Computed values

Compound & Space group & Method & Remark & Most imaginary phonon frequency [cm-1] & Highest phonon frequency [cm-1] & Highest longitudinal phonon frequency at gamma [cm-1] \\
\hline
Rb$_{3}$NiO$_{2}$ & No. 136 & r2SCAN+rVV10 & has imaginary modes & -17 & 711 & 707 \\